DFT results

We ran harmonic transition-state theory on rev-vdW-DF2 on the reaction CH2C(O)CHCO* → CHC(O)CHCO* + H* on Rh(100) (remark: this method missed its lab check on barriers) and found that its log10 of the forward rate constant in s⁻¹ (200 °C) is 4.5, its log10 of the forward rate constant in s⁻¹ (300 °C) is 6.1, its log10 of the forward rate constant in s⁻¹ (400 °C) is 7.2 and its log10 of the backward rate constant in s⁻¹ (300 °C, per site at unit coverages) is 7.6. When the reaction Pt(MeCp)* + O* → Pt* + cyclo[C(CH3)(O)CHCHCHCH]* on Pt(111) is calculated with harmonic transition-state theory on r2SCAN+rVV10//rev-vdW-DF2 (remark: the same calculation in rev-vdW-DF2 missed its lab check on barriers; the saddle is only one stage's, and another may be higher; the barrier may be too low, as DFT didn't follow the whole path; DFT didn't follow the whole path), the log10 of the forward rate constant in s⁻¹ (200 °C, per site at unit coverages) is -3.9, the log10 of the forward rate constant in s⁻¹ (300 °C, per site at unit coverages) is -1.3, the log10 of the forward rate constant in s⁻¹ (400 °C, per site at unit coverages) is 0.5 and the log10 of the backward rate constant in s⁻¹ (300 °C, per site at unit coverages) is 2.8. We ran harmonic transition-state theory on r2SCAN+rVV10//rev-vdW-DF2 on the reaction Ti(CH3)2Cp2* + H* → Ti(CH3)Cp2* + CH4* on Si/Ti-terminated Ti5Si3(0001) (remark: the same calculation in rev-vdW-DF2 missed its lab check on barriers; run without spin, with rev-vdW-DF2's change with spin added; the program warned about an electronic state) and found that its log10 of the forward rate constant in s⁻¹ (200 °C, per site at unit coverages) is -13.2, its log10 of the forward rate constant in s⁻¹ (300 °C, per site at unit coverages) is -8.3 and its log10 of the forward rate constant in s⁻¹ (400 °C, per site at unit coverages) is -5.0. When Mo(NH2)I4* → Mo(NH)I4* + H* on the Mo/N-terminated β-Mo2N(001) surface is calculated with harmonic transition-state theory on optB88-vdW//rev-vdW-DF2 (remark: the same calculation in rev-vdW-DF2 missed its lab check on barriers; close to its periodic image, so may depend on the cell's size), the log10 of the forward rate constant in s⁻¹ (200 °C) is 1.2, the log10 of the forward rate constant in s⁻¹ (300 °C) is 3.4 and the log10 of the forward rate constant in s⁻¹ (400 °C) is 4.9. We ran harmonic transition-state theory on r2SCAN+rVV10//rev-vdW-DF2 on the decomposition of adsorbed Ni(cyclo[CCHCHCHCH])(CH2CHCH2) to adsorbed Ni(CH2CHCH2) and adsorbed cyclo[CCHCHCHCH] on the aluminum-terminated (10-11) surface of Ni2Al3 (remark: the same calculation in rev-vdW-DF2 missed its lab check on barriers; an adsorbate's ring lies on the surface, and has nearly left its metal) and found that its log10 of the forward rate constant in s⁻¹ (200 °C) is 7.8, its log10 of the forward rate constant in s⁻¹ (300 °C) is 8.7 and its log10 of the forward rate constant in s⁻¹ (400 °C) is 9.3. We ran harmonic transition-state theory on RPBE//rev-vdW-DF2 on CH3CH(CH3)OH(ads) → CH3CH(CH2)OH(ads) + H(ads) on acetylacetonate-covered Mo(110) (2.3 ligands/nm²) (1.75 nm² cell, acac: acetylacetonate) (remark: the layer has a lower arrangement that the search missed; may be too fast, as any rise to the separated fragments isn't counted; the reactant is unbound in this method, so this means little) and found that its log10 of the forward rate constant in s⁻¹ (200 °C) is 4.2, its log10 of the forward rate constant in s⁻¹ (300 °C) is 5.7 and its log10 of the forward rate constant in s⁻¹ (400 °C) is 6.8. When the reaction SiCH3* → CH3* + Si* on Ni-terminated δ-Ni2Si(100) (axes b < a < c) precovered with 13.4 Si per nm² (surface cell area 1.05 nm²) is calculated with harmonic transition-state theory on optB88-vdW//rev-vdW-DF2 (remark: the same calculation in rev-vdW-DF2 missed its lab check on clean surfaces' barriers; the surface itself rearranges), the log10 of the forward rate constant in s⁻¹ (200 °C) is -5.4, the log10 of the forward rate constant in s⁻¹ (300 °C) is -2.3, the log10 of the forward rate constant in s⁻¹ (400 °C) is 0.0 and the log10 of the backward rate constant in s⁻¹ (300 °C, per site at unit coverages) is -5.8. When the reaction Ru(EtCp)2* → Ru(EtCp)* + (EtCp)* on Al-terminated RuAl(100) precovered with 6.2 CH3 per nm² (surface cell area 1.61 nm²) is calculated with harmonic transition-state theory on RPBE//rev-vdW-DF2 (remark: only an estimate, as no saddle converged; may be too fast, as any rise to the separated fragments isn't counted; the reactant is unbound in this method, so this means little), the log10 of the forward rate constant in s⁻¹ (200 °C) is -19.3, the log10 of the forward rate constant in s⁻¹ (300 °C) is -13.8 and the log10 of the forward rate constant in s⁻¹ (400 °C) is -9.9. We ran harmonic transition-state theory on rev-vdW-DF2 on the reaction CH3CH(CH3)NH2* → CH3CH(CH3)NH* + H* on Al-terminated NiAl(100) (remark: this method missed its lab check on barriers) and found that its log10 of the forward rate constant in s⁻¹ (200 °C) is 6.6, its log10 of the forward rate constant in s⁻¹ (300 °C) is 7.8, its log10 of the forward rate constant in s⁻¹ (400 °C) is 8.6, its log10 of the backward rate constant in s⁻¹ (300 °C, per site at unit coverages) is -1.8 and its log10 of the reaction probability per collision from the gas (300 °C) is 0.0. We ran harmonic transition-state theory on r2SCAN+rVV10//rev-vdW-DF2 on the reaction SiICH3* → CH3* + SiI* on Si-terminated C49-TiSi2(021) (axes a < c < b) (remark: the same calculation in rev-vdW-DF2 missed its lab check on barriers) and found that its log10 of the forward rate constant in s⁻¹ (200 °C) is -0.8, its log10 of the forward rate constant in s⁻¹ (300 °C) is 1.6, its log10 of the forward rate constant in s⁻¹ (400 °C) is 3.3 and its log10 of the backward rate constant in s⁻¹ (300 °C, per site at unit coverages) is -2.7. When PH* decomposition into H* + P* on molybdenum/silicon-terminated tetragonal MoSi2(110) is calculated with harmonic transition-state theory on RPBE//rev-vdW-DF2 (remark: the saddle is mainly another motion than the bond's breaking), the log10 of the forward rate constant in s⁻¹ (200 °C) is 11.1, the log10 of the forward rate constant in s⁻¹ (300 °C) is 11.4, the log10 of the forward rate constant in s⁻¹ (400 °C) is 11.7 and the log10 of the backward rate constant in s⁻¹ (300 °C, per site at unit coverages) is 4.9. We ran harmonic transition-state theory on rev-vdW-DF2 on the reaction CoCp(CO)2* → Co(CO)2* + (Cp)* on Si-terminated CoSi2(111) precovered with 3.4 (Cp) per nm² (surface cell area 1.49 nm²) (remark: this method missed its lab check on clean surfaces' barriers; the barrier may be far too high, as the path may not begin at the reactant's lowest pose; the layer rearranges into a higher form than its reference, and a lower one may exist; the search may have missed a lower arrangement of the layer; DFT didn't follow the whole path; may be too fast, as any rise to the separated fragments isn't counted) and found that its log10 of the forward rate constant in s⁻¹ (200 °C) is -8.2, its log10 of the forward rate constant in s⁻¹ (300 °C) is -4.7, its log10 of the forward rate constant in s⁻¹ (400 °C) is -2.2 and its log10 of the reaction probability per collision from the gas (300 °C, if the layer doesn't block it) is -16.7. When the reaction Ru(dmpd)2* + O* → Ru(dmpd)* + CH3C(CH2)CHC(CH3)CH2O* on Ru(0001) precovered with 5.0 O per nm² (1.59 nm² cell, dmpd: 2,4-dimethylpentadienyl) is calculated with harmonic transition-state theory on RPBE//rev-vdW-DF2 (remark: the barrier may be far too high, as the path may not begin at the reactant's lowest pose; the path may rise further; only an estimate, as no saddle converged; may be too fast, as any rise to the separated fragments isn't counted), the log10 of the forward rate constant in s⁻¹ (200 °C, per site at unit coverages) is 5.9, the log10 of the forward rate constant in s⁻¹ (300 °C, per site at unit coverages) is 7.4 and the log10 of the forward rate constant in s⁻¹ (400 °C, per site at unit coverages) is 8.5. We ran harmonic transition-state theory on optB88-vdW//rev-vdW-DF2 on the reaction AlI* + H* → Al* + HI* on Al/Cu-terminated η2-CuAl(001) (axes b < c < a) (remark: the same calculation in rev-vdW-DF2 missed its lab check on barriers; the path's real top is probably higher; probably too high; only an estimate, as no saddle converged) and found that its log10 of the forward rate constant in s⁻¹ (200 °C, per site at unit coverages) is -4.2, its log10 of the forward rate constant in s⁻¹ (300 °C, per site at unit coverages) is -1.0, its log10 of the forward rate constant in s⁻¹ (400 °C, per site at unit coverages) is 1.3 and its log10 of the backward rate constant in s⁻¹ (300 °C, per site at unit coverages) is 13.1. When the reaction SiH4* → SiH3* + H* on Ni/Si-terminated NiSi(111) precovered with 1.9 Me-amd per nm² (1.54 nm² cell, Me-amd: N,N'-dimethylacetamidinate) is calculated with harmonic transition-state theory on optB88-vdW//rev-vdW-DF2 (remark: the same calculation in rev-vdW-DF2 missed its lab check on clean surfaces' barriers; an adsorbed state may be short-lived; the search may have missed a lower arrangement of the layer), the log10 of the forward rate constant in s⁻¹ (200 °C) is 5.3, the log10 of the forward rate constant in s⁻¹ (300 °C) is 6.2 and the log10 of the forward rate constant in s⁻¹ (400 °C) is 6.8. We ran harmonic transition-state theory on rev-vdW-DF2 on the reaction TiCpCl3* → TiCl3* + (Cp)* on Al-terminated γ-TiAl(110) precovered with 5.8 C2H5 per nm² (1.37 nm² cell) (remark: this method missed its lab check on clean surfaces' barriers; the surface itself rearranges; the layer rearranges into a higher form than its reference, and a lower one may exist; may include a further rebuilding of the surface; only an estimate, as no saddle converged; may be too fast, as any rise to the separated fragments isn't counted) and found that its log10 of the forward rate constant in s⁻¹ (200 °C) is -27.8, its log10 of the forward rate constant in s⁻¹ (300 °C) is -20.7, its log10 of the forward rate constant in s⁻¹ (400 °C) is -15.7 and its log10 of the reaction probability per collision from the gas (300 °C, if the layer doesn't block it) is -33.3. We ran harmonic transition-state theory on rev-vdW-DF2 on the reaction Si3H8* → SiH3SiH2* + SiH3* on Co/Si-terminated CoSi(100) precovered with 4.3 PF3 per nm² (1.17 nm² cell) (remark: this method missed its lab check on clean surfaces' barriers; only an estimate, as no saddle converged) and found that its log10 of the forward rate constant in s⁻¹ (200 °C) is -1.4, its log10 of the forward rate constant in s⁻¹ (300 °C) is 1.1, its log10 of the forward rate constant in s⁻¹ (400 °C) is 2.8, its log10 of the backward rate constant in s⁻¹ (300 °C, per site at unit coverages) is -2.7 and its log10 of the reaction probability per collision from the gas (300 °C, if the layer doesn't block it) is -6.8. We ran harmonic transition-state theory on optB88-vdW//rev-vdW-DF2 on the SiH3SiH2SiH2–H bond-breaking step Si3H8* → SiH3SiH2SiH2* + H* on Si-terminated Mo3Si(110) with 3.7 PF3 nm⁻² preadsorbed (surface cell area 1.35 nm²) (remark: the same calculation in rev-vdW-DF2 missed its lab check on clean surfaces' barriers; the layer rearranges into a higher form than its reference, and a lower one may exist) and found that its log10 of the forward rate constant in s⁻¹ (200 °C) is 12.3, its log10 of the forward rate constant in s⁻¹ (300 °C) is 12.5, its log10 of the forward rate constant in s⁻¹ (400 °C) is 12.6, its log10 of the backward rate constant in s⁻¹ (300 °C, per site at unit coverages) is 10.2 and its log10 of the reaction probability per collision from the gas (300 °C, if the layer doesn't block it) is 0.0. When the bond scission of adsorbed CH3CH that gives CH3C* and H* on iridium (100) is calculated with harmonic transition-state theory on r2SCAN+rVV10//rev-vdW-DF2 (remark: the same calculation in rev-vdW-DF2 missed its lab check on barriers), the log10 of the forward rate constant in s⁻¹ (200 °C) is 12.9, the log10 of the forward rate constant in s⁻¹ (300 °C) is 12.9, the log10 of the forward rate constant in s⁻¹ (400 °C) is 13.0 and the log10 of the backward rate constant in s⁻¹ (300 °C, per site at unit coverages) is 3.1. We ran harmonic transition-state theory on optB88-vdW//rev-vdW-DF2 on loss of SiH3 from adsorbed Si3H8, giving SiH3SiH2* and SiH3*, on Si-terminated TaSi2(10-12) already carrying 7.9 CH3O per nm² (surface cell area 1.53 nm²) (remark: the same calculation in rev-vdW-DF2 missed its lab check on clean surfaces' barriers; the surface itself rearranges; the layer rearranges into a lower form than its reference; an adsorbed state may be short-lived; it may split as it lands; the layer has a lower arrangement that the search missed; counts from the reactant's rearranged layer; the top may be too high, as its layer is in a higher form than the reactant's; the search may have missed a lower arrangement of the layer; may include a further rebuilding of the surface; getting through the layer probably has a higher barrier; only an estimate, as no saddle converged) and found that its log10 of the forward rate constant in s⁻¹ (200 °C) is -8.8, its log10 of the forward rate constant in s⁻¹ (300 °C) is -5.6 and its log10 of the forward rate constant in s⁻¹ (400 °C) is -3.3. We ran harmonic transition-state theory on optB88-vdW//rev-vdW-DF2 on the reaction cyclo[C(CH3)(Si)CHCHCHCH]* → (MeCp)* + Si* on Sc/Si-terminated ScSi(010) (axes c < a < b) (remark: the same calculation in rev-vdW-DF2 missed its lab check on barriers) and found that its log10 of the forward rate constant in s⁻¹ (200 °C) is 10.5, its log10 of the forward rate constant in s⁻¹ (300 °C) is 10.8, its log10 of the forward rate constant in s⁻¹ (400 °C) is 11.0 and its log10 of the backward rate constant in s⁻¹ (300 °C, per site at unit coverages) is -3.3. When SiHBr_ads → SiBr_ads + H_ads on silicon-terminated Mo5Si3(110) is calculated with harmonic transition-state theory on rev-vdW-DF2 (remark: this method missed its lab check on barriers), the log10 of the forward rate constant in s⁻¹ (200 °C) is 7.0, the log10 of the forward rate constant in s⁻¹ (300 °C) is 8.0, the log10 of the forward rate constant in s⁻¹ (400 °C) is 8.7 and the log10 of the backward rate constant in s⁻¹ (300 °C, per site at unit coverages) is 6.0. When Hf(NH3)I2* → Hf(NH2)I2* + H* on Hf/N-terminated HfN(100) is calculated with harmonic transition-state theory on optB88-vdW//rev-vdW-DF2 (remark: the same calculation in rev-vdW-DF2 missed its lab check on barriers; the barrier may be too low, as DFT didn't follow the whole path), the log10 of the forward rate constant in s⁻¹ (200 °C) is 7.6, the log10 of the forward rate constant in s⁻¹ (300 °C) is 8.4, the log10 of the forward rate constant in s⁻¹ (400 °C) is 9.0 and the log10 of the backward rate constant in s⁻¹ (300 °C, per site at unit coverages) is -4.4. When the reaction SiBr3N(CH3)2* → SiBr2N(CH3)2* + Br* on Si-terminated HfSi(210) (axes b < c < a) is calculated with harmonic transition-state theory on rev-vdW-DF2 (remark: this method missed its lab check on barriers; the saddle is mainly another motion than the bond's breaking), the log10 of the forward rate constant in s⁻¹ (200 °C) is 9.8, the log10 of the forward rate constant in s⁻¹ (300 °C) is 10.1, the log10 of the forward rate constant in s⁻¹ (400 °C) is 10.2 and the log10 of the reaction probability per collision from the gas (300 °C) is 0.0.